rSCAN run on ordered Zr0.5Ti0.5N [No. 65], Sn_Ti center (site 2 of 2), x_Sn = 12.5% finished: density of electronic states g(E) within roughly 0.4 eV on either side of the Fermi level = 0.384 states/eV per atom
r2SCAN+SOC run on Zr2SSe2Te [P3m1] finished: density of electronic states g(E) within roughly 0.4 eV on either side of the Fermi level = 0.329 states/eV per atom
DFT-r2SCAN run on CuFeSe2 [P4/nmm] finished: density of electronic states g(E) within roughly 0.4 eV on either side of the Fermi level = 0.789 states/eV per atom
AM05 run on Fe [No. 139], at a (001) biaxial strain of +3% finished: density of electronic states g(E) within roughly 0.4 eV on either side of the Fermi level = 0.969 states/eV per atom, near-E_F spin polarization = 14.47 %, largest atomic spin magnetic moment = 2.362 μB [experimental value: unstrained Fe (γ, Fm-3m): ordered moment = 0.7 μB (for Fe, neutron diffraction)]
DFT-PBEsol run on monoclinic Cr5Te8, V_Te⁰ center (site 1 of 3), 26 atoms/cell finished: density of electronic states g(E) within roughly 0.4 eV on either side of the Fermi level = 0.432 states/eV per atom, near-E_F spin polarization = 63.19 %, total magnetization of the cell = 30.11 μB, largest atomic spin magnetic moment = 3.097 μB
r2SCAN+SOC run on ThTiB4 [No. 65], V_Th⁰ center, 24 atoms/cell finished: density of electronic states g(E) within roughly 0.4 eV on either side of the Fermi level = 0.333 states/eV per atom
DFT-PBEsol run on L11 NiCu [R-3m], neutral Cu vacancy, 32-atom cell (remark: doubtful) finished: density of electronic states g(E) within roughly 0.4 eV on either side of the Fermi level = 0.997 states/eV per atom
AM05 run on HfTi3Si4 [Pm], Ta substituting for Hf, 1 in 4 finished: density of electronic states g(E) within roughly 0.4 eV on either side of the Fermi level = 0.378 states/eV per atom
DFT-PBE run on A15 Ta3Sb, V_Ta⁰ center, 32 atoms/cell finished: density of electronic states g(E) within roughly 0.4 eV on either side of the Fermi level = 0.581 states/eV per atom
DFT-PBEsol run on chromite (FeCr2O4), V_Fe⁰ center, 28 atoms/cell finished: density of electronic states g(E) within roughly 0.4 eV on either side of the Fermi level = 0.391 states/eV per atom, near-E_F spin polarization = 98.43 %, total magnetization of the cell = 10 μB, largest atomic spin magnetic moment = 3.239 μB
DFT-PBEsol run on LiMg6MnO8 [No. 123] finished: density of electronic states g(E) within roughly 0.4 eV on either side of the Fermi level = 0.045 states/eV per atom, near-E_F spin polarization = 41.81 %, largest atomic spin magnetic moment = 3.144 μB
DFT (LDA) run on PbGeCSi [No. 160], V_Si⁰ center, 28 atoms/cell finished: density of electronic states g(E) within roughly 0.4 eV on either side of the Fermi level = 0.297 states/eV per atom
DFT-PBE run on Na2RuO3 [No. 12] finished: density of electronic states g(E) within roughly 0.4 eV on either side of the Fermi level = 0.411 states/eV per atom, near-E_F spin polarization = -59.19 %, largest atomic spin magnetic moment = 1.421 μB
WC run on TiSi [No. 65], Ge_Si center, x_Ge = 25% finished: density of electronic states g(E) within roughly 0.4 eV on either side of the Fermi level = 0.647 states/eV per atom
DFT-PBEsol run on Sr3ZrTiRuO9 [No. 156] finished: density of electronic states g(E) within roughly 0.4 eV on either side of the Fermi level = 0.209 states/eV per atom, near-E_F spin polarization = -54.69 %, largest atomic spin magnetic moment = 1.027 μB
DFT-PBE run on ordered In0.5Al0.5As0.5Sb0.5 [No. 160], V_Al⁰ center, 28 atoms/cell finished: density of electronic states g(E) within roughly 0.4 eV on either side of the Fermi level = 0.403 states/eV per atom
DFT-PBE run on Si4GeC3 [No. 215], B_Ge center, on 1 of 4 sublattice sites (remark: doubtful) finished: density of electronic states g(E) within roughly 0.4 eV on either side of the Fermi level = 0.175 states/eV per atom
DFT (LDA) run on FeCoNi [No. 156] finished: density of electronic states g(E) within roughly 0.4 eV on either side of the Fermi level = 1.338 states/eV per atom, near-E_F spin polarization = -35.36 %, largest atomic spin magnetic moment = 2.247 μB
DFT-r2SCAN run on ZrOsP [No. 189] finished: density of electronic states g(E) within roughly 0.4 eV on either side of the Fermi level = 0.442 states/eV per atom
r2SCAN+rVV10 run on ordered PtPdGe0.5Si0.5 [No. 47], Pt_Si⁰ center, 24 atoms/cell finished: density of electronic states g(E) within roughly 0.4 eV on either side of the Fermi level = 0.372 states/eV per atom
DFT-PBE run on rock-salt SiC, N_C center, on 1 of 27 sublattice sites (remark: doubtful) finished: density of electronic states g(E) within roughly 0.4 eV on either side of the Fermi level = 0.091 states/eV per atom
DFT-PBEsol run on Hf2CN [No. 12], V_Hf⁰ center (site 2 of 3), 24 atoms/cell finished: density of electronic states g(E) within roughly 0.4 eV on either side of the Fermi level = 0.303 states/eV per atom
DFT-PBEsol run on TiSi2 [No. 15] finished: density of electronic states g(E) within roughly 0.4 eV on either side of the Fermi level = 0.284 states/eV per atom
rSCAN run on TiMoS3Se [No. 156] (remark: doubtful) finished: density of electronic states g(E) within roughly 0.4 eV on either side of the Fermi level = 0.234 states/eV per atom